PBEsol gives ordered RuGe0.5Si0.5 in P4/mmm, #123 (under biaxial strain of -2% in the (110) plane) an average volume per atom of 12.7 Å^3/atom.
LDA (VWN) predicts that PbSnBr4 in C2/m, #12 has a computed Eg of 1.94 eV.
PBEsol gives LaAlH6 in R-3m, #166 (biaxially strained by +1% in the (0001) plane, cell otherwise fixed) a lowest optical phonon frequency at Γ (imaginary shown as negative) of -196.9 cm^-1.
SCAN predicts that Mn3NiN in Pm-3m, #221 has a magnetic moment per atom of 2.18 μB/atom.